First-principles data

Rh [Fm-3m], cleavage through a sheet of Au on Rh sites in the (111) plane, 4.0 Au per nm² or 1 per 4 primitive cells of the plane, neutral cell, cut between atomic planes 2.19 Å apart by DFT-r2SCAN (remark: this method missed its lab check; r2SCAN probably overstates the clean faces' magnetism) → segregation energy per Au atom from the bulk to the relaxed fracture surface (negative for an embrittler) -1.09 eV, relative change in relaxed cleavage energy compared with the pristine crystal -15.4 %